Simulation summary

Pm-3m PrMg(110) on R3c BiFeO3(11-20) by r2SCAN+rVV10 → shortest distance across 2.01 Å, interface dipole 0.165 eV